First-principles data

compound  space group  system  method  remark  extrinsic diffusion activation energy (fixed vacancy concentration) [eV]
ZrB2  P6/mmm  Ag diffusion via vacancies, substitutional on the Zr site, paired with V_Zr  optB86b-vdW on r2SCAN geometries  the same calculation in r2SCAN missed its lab check; may not be converged with the cell's size  4.62
IrO2  P42/mnm  Be diffusion via vacancies, substitutional on the Ir site, paired with V_Ir  optB86b-vdW on r2SCAN geometries  the same calculation in r2SCAN missed its lab check; a structure wasn't relaxed in its final electronic state; a lower path may be missing  3.58
ZrC  Fm-3m  Ta migration by the vacancy mechanism, on Zr's site, paired with a vacancy of Zr  PBEsol on r2SCAN geometries  the same calculation in r2SCAN missed its lab check; a lower path may be missing  5.41
RhSi  Pnma  Sc diffusion via vacancies, substitutional on the Rh site, paired with a Rh vacancy, b < a < c setting  RPBE on r2SCAN geometries  the same calculation in r2SCAN missed its lab check; an upper bound  2.37
Ti2CN  I41/amd  Ga diffusion via vacancies, alloy with ordered site occupancy, diffusing atom at a Ti lattice site, forming a pair with a missing Ti atom  optB86b-vdW on r2SCAN geometries  the same calculation in r2SCAN missed its lab check  4.03
Al2Pt  Fm-3m  Si diffusion via vacancies, substitutional on the Al site, paired with V_Al  optB86b-vdW on r2SCAN geometries  the same calculation in r2SCAN missed its lab check  1.22
TiB2  P6/mmm  Mn diffusion via vacancies, substitutional on the Ti site, paired with V_Ti  PBEsol on r2SCAN geometries  the same calculation in r2SCAN missed its lab check; may not be converged with the cell's size  5.34
TaSi2  P6222  Ir diffusion via vacancies, substitutional on the Ta site, paired with V_Ta  r²SCAN  this method missed its lab check; an upper bound; a lower path may be missing  5.57
AlOs  Pm-3m  Ag diffusion via vacancies, substitutional on the Al site, paired with V_Al  RPBE on r2SCAN geometries  the same calculation in r2SCAN missed its lab check; an upper bound  2.31
Al3Ni2  P-3m1  Hf diffusion via vacancies, starting from an Hf_Ni–V_Ni pair, whose minimum-energy arrangement puts Hf on the Al sublattice  RPBE on r2SCAN geometries  the same calculation in r2SCAN missed its lab check; may not be converged with the cell's size; an upper bound  0.57
Mo2C  Pbcn  Zn diffusion via vacancies, on the Mo site, paired with a V_Mo, axes a < c < b  RPBE on r2SCAN geometries  the same calculation in r2SCAN missed its lab check  2.53
MoP  P-6m2  Zn migration by the vacancy mechanism, on Mo's site, paired with a vacancy of Mo  PBEsol on r2SCAN geometries  the same calculation in r2SCAN missed its lab check; a structure wasn't relaxed in its final electronic state; a saddle isn't fully relaxed  3.76
AlRh  Pm-3m  Pt diffusion via vacancies, substitutional on the Al site, paired with V_Al  RPBE on r2SCAN geometries  the same calculation in r2SCAN missed its lab check; an upper bound  2.42
AlSc  Pm-3m  vanadium diffusion via vacancies, substitutional on the Al site, paired with V_Al  RPBE on r2SCAN geometries  the same calculation in r2SCAN missed its lab check; the whole cell distorts, so it may depend on the cell's size; an upper bound  2.60
Al3Nb  I4/mmm  Cu diffusion via vacancies, substitutional on the Al site, paired with V_Al  optB86b-vdW on r2SCAN geometries  the same calculation in r2SCAN missed its lab check  1.57
MoN  Pnma  Na diffusion via vacancies, replacing molybdenum, paired with a molybdenum vacancy, with b < c < a  PBEsol on r2SCAN geometries  the same calculation in r2SCAN missed its lab check; the perfect host can distort, which makes this less sure; a structure wasn't relaxed in its final electronic state  2.85
W2C  P-31m  Ca diffusion via vacancies, substitutional on the W site, paired with V_W  PBEsol on r2SCAN geometries  the same calculation in r2SCAN missed its lab check  3.13
TiSi2  Cmcm  Mg diffusion via vacancies, on the Si site, paired with a V_Si, axes a < c < b  optB86b-vdW on r2SCAN geometries  the same calculation in r2SCAN missed its lab check  0.57
Al3Ru2  I4/mmm  Mg diffusion via vacancies, substitutional on the Ru site, paired with V_Ru  r²SCAN  this method missed its lab check; an upper bound  2.85
Ti2N  P42/mnm  In diffusion via vacancies, substitutional on the Ti site, paired with V_Ti  RPBE on r2SCAN geometries  the same calculation in r2SCAN missed its lab check  1.24
AlTiN2  I41/amd  Os diffusion via vacancies, alloy with ordered site occupancy, diffusing atom at a N lattice site, forming a pair with a missing N atom  optB86b-vdW on r2SCAN geometries  the same calculation in r2SCAN missed its lab check  2.22
TaC  Fm-3m  Bi diffusion via vacancies, substitutional on the Ta site, paired with V_Ta  optB86b-vdW on r2SCAN geometries  the same calculation in r2SCAN missed its lab check; a saddle isn't fully relaxed  4.89
Ni2Si  Pnma  Mo diffusion via vacancies, substitutional on the Ni site, paired with a Ni vacancy, b < a < c setting  RPBE on r2SCAN geometries  the same calculation in r2SCAN missed its lab check  1.52
Al2Au  Fm-3m  Sn diffusion via vacancies, substitutional on the Al site, paired with V_Al  PBEsol on r2SCAN geometries  the same calculation in r2SCAN missed its lab check  0.63
CoSi2  Fm-3m  Sb diffusion via vacancies, substitutional on the Si site, paired with V_Si  r²SCAN  this method missed its lab check; an upper bound  1.48
Mo3Si  Pm-3n  W migration by the vacancy mechanism, on Mo's site, paired with a vacancy of Mo  r²SCAN  this method missed its lab check; an upper bound  3.26
WC  P-6m2  In diffusion via vacancies, substitutional on the W site, paired with V_W  PBEsol on r2SCAN geometries  the same calculation in r2SCAN missed its lab check  3.37